{"formula": "monoclinic Al₅Cu₇Ti", "sg": "No. 5", "case": "neutral V_Al (next to 5 Al, 8 Cu and 1 Ti), supercell size: 26 atoms", "xc": "r²SCAN", "mean outward shift of the defect site's first shell of neighbours [Å]": -0.012, "largest shift of a host atom [Å]": 0.178}
{"formula": "monoclinic CdS₂SeZn₂", "sg": "No. 8", "case": "neutral V_Cd (next to 3 S and 1 Se), supercell size: 36 atoms", "xc": "r²SCAN", "mean outward shift of the defect site's first shell of neighbours [Å]": -0.193, "largest shift of a host atom [Å]": 0.200}
{"formula": "triclinic Ga₅InSb₆", "sg": "No. 1", "case": "neutral V_Sb (site 2 of 6), supercell size: 24 atoms", "xc": "GGA-PBEsol", "mean outward shift of the defect site's first shell of neighbours [Å]": -0.419, "largest shift of a host atom [Å]": 1.429}
{"formula": "triclinic ordered GeS₀.₁₂₅Se₀.₂₅Te₀.₆₂₅", "sg": "No. 1", "case": "neutral V_Te (site 3 of 5), supercell size: 48 atoms", "xc": "GGA-PBEsol", "mean outward shift of the defect site's first shell of neighbours [Å]": -0.247, "largest shift of a host atom [Å]": 0.739}
{"formula": "tetragonal Ag₈Ir", "sg": "No. 139", "case": "neutral V_Ag (next to 10 Ag and 2 Ir), supercell size: 27 atoms", "xc": "r²SCAN", "mean outward shift of the defect site's first shell of neighbours [Å]": -0.043, "largest shift of a host atom [Å]": 0.165}
{"formula": "monoclinic AlBGaN₃", "sg": "No. 9", "case": "neutral Al_B, supercell size: 36 atoms", "xc": "HSE", "mean outward shift of the defect site's first shell of neighbours [Å]": 0.196, "largest shift of a host atom [Å]": 0.219}
{"formula": "triclinic In₅Sb₃SnTe", "sg": "No. 1", "case": "neutral Sb_In (site 4 of 5), supercell size: 30 atoms", "xc": "GGA-PBEsol", "mean outward shift of the defect site's first shell of neighbours [Å]": 0.113, "largest shift of a host atom [Å]": 0.514}
{"formula": "orthorhombic AlMo₅PtRu", "sg": "No. 25", "case": "neutral V_Ru, supercell size: 32 atoms", "xc": "r²SCAN", "mean outward shift of the defect site's first shell of neighbours [Å]": -0.019, "largest shift of a host atom [Å]": 0.197}